## AgAl4Ga2Hf4Zn in P-1, no. 2
GGA-PBEsol results
mean Ga–neighbor distance (6 nearest neighbors): 2.618 Å

## GaSbSe2Te in Cm, no. 8
PBE+D3(BJ) results
mean Ga–neighbor distance (6 nearest neighbors): 2.779 Å